Calculated properties

1. one sulfur atom on free-standing monolayer hexagonal BN with a four-atom pore made by removing one B and its three neighbours, at its landing spot on the sheet: r²SCAN+rVV10 (remark: bonds of the sheet break open) distance to the membrane center plane 1.10 angstrom, Bader charge q on the S atom -1.26 e, atomic magnetic moment of S, integrated over the PAW sphere 0.00 μB, distance from the guest S to the nearest B atom in the sheet 1.81 angstrom, maximum atomic displacement in the sheet 0.58 angstrom, net spin moment 0.00 μB
2. Fe on free-standing 1L h-BN with an H-passivated single-ring hexavacancy, one H on each of its 6 edge atoms, TS for passing through the sheet: r²SCAN+rVV10 atom-to-midplane distance of the sheet 0.38 angstrom, Fe Bader charge 0.46 e
3. single He atom on a pristine freestanding 1H-MoSe2 monolayer, at the saddle point for passage through the sheet: r²SCAN+rVV10 distance to the membrane center plane 0.74 angstrom, Bader charge q on the He atom -0.12 e, distance from the guest He to the nearest Mo atom in the sheet 1.92 angstrom, aperture expansion (mean in-plane nearest-neighbor displacement away from the guest) 0.09 angstrom, maximum atomic displacement in the sheet 0.24 angstrom, sheet distortion energy ΔE_dist 0.88 eV
4. lone calcium adatom on suspended monolayer 1H-MoSe2 with a molybdenum monovacancy, at its most stable site: r²SCAN+rVV10 atom-to-midplane distance of the sheet 0.00 angstrom, Ca Bader charge 1.34 e, local magnetic moment on the Ca atom from Hirshfeld partitioning 0.07 μB, net magnetic moment (spin) 2 μB, shortest Ca–Se interatomic distance 2.76 angstrom, shortest Ca–Mo interatomic distance 3.44 angstrom
5. one F atom on free-standing graphene with a single C vacancy whose 3 rim atoms are replaced by N, at the saddle point for passage through the sheet: r²SCAN+rVV10 distance to the membrane center plane 0.24 angstrom, Bader charge q on the F atom -0.31 e, atomic magnetic moment of F, integrated over the PAW sphere 0.00 μB, distance from the guest F to the nearest N atom in the sheet 1.33 angstrom, maximum atomic displacement in the sheet 0.86 angstrom, sheet distortion energy ΔE_dist 2.02 eV
6. lone rhenium adatom on suspended monolayer 1H-MoTe2 with a molybdenum monovacancy, TS for passing through the sheet: r²SCAN+rVV10 atom-to-midplane distance of the sheet 1.46 angstrom, Re Bader charge 0.09 e, local magnetic moment on the Re atom from Hirshfeld partitioning 0.08 μB, net magnetic moment (spin) 1 μB, shortest Re–Mo interatomic distance 2.38 angstrom, shortest Re–Te interatomic distance 2.49 angstrom
7. one niobium atom on an unsupported, defect-free monolayer of 1T-PtS2, at its most stable site: r²SCAN+rVV10 (remark: at its deepest site the atom has taken the place of one Pt, which it pushed off) atom-to-midplane distance of the sheet 0.47 angstrom, Nb Bader charge 1.85 e, local magnetic moment on the Nb atom from Hirshfeld partitioning 0.54 μB, net magnetic moment (spin) 1 μB, shortest Nb–S interatomic distance 2.34 angstrom, shortest Nb–Pt interatomic distance 2.49 angstrom
8. one In atom on free-standing monolayer graphene with a single C vacancy at 4% biaxial stretching, where the adatom comes to rest: r²SCAN+rVV10 (remark: this method missed its lab check) atom-to-midplane distance of the sheet 1.85 angstrom
9. one Cs atom on free-standing monolayer 1H-MoS2 with a 21.8° tilt boundary of pentagons and heptagons, with S-S bonds, at the transition state for passing through: r²SCAN+rVV10 atom-to-midplane distance of the sheet 0.00 angstrom, Cs Bader charge 0.61 e, shortest Cs–Mo interatomic distance 2.58 angstrom, shortest Cs–S interatomic distance 2.83 angstrom, E_def(sheet) 4.80 eV
10. one Ni atom on free-standing monolayer h-BN with a four-atom hole (one N and its three neighbours) whose 6 rim atoms each carry one H, at the transition state for passing through: r²SCAN+rVV10 atom-to-midplane distance of the sheet 1.12 angstrom, Ni Bader charge 0.17 e, local magnetic moment on the Ni atom from Hirshfeld partitioning 0.11 μB, net magnetic moment (spin) 0.0 μB
11. isolated Sr atom on substrate-free 1H-WS2 single layer with two side-by-side through-thickness S divacancies, where the adatom comes to rest: r²SCAN+rVV10 (remark: this method missed its lab check) atom-to-midplane distance of the sheet 2.78 angstrom
12. free-standing monolayer 1H-MoS2 with a 21.8°, Mo-Mo-bonded 5-7 tilt boundary and one adsorbed Ca atom, where the adatom comes to rest: r²SCAN+rVV10 (remark: this method missed its lab check) atom-to-midplane distance of the sheet 2.70 angstrom